Calculated properties

When Te-site S (next to 3 La, 1 Sc and 2 Y) in lanthanum yttrium scandium telluride La<sub>3</sub>Y<sub>2</sub>ScTe<sub>6</sub> (space group P-1) (substituted fraction x = 1/18) is calculated with hybrid DFT (HSE06), the density of states within about 0.4 eV of the Fermi level is 0.481 states/eV per atom.

We ran hybrid DFT (HSE06) on Ge-site Na in A15 Nb<sub>3</sub>Ge (substituted fraction x = 1/8) and found that its substitution energy is 4.89 eV.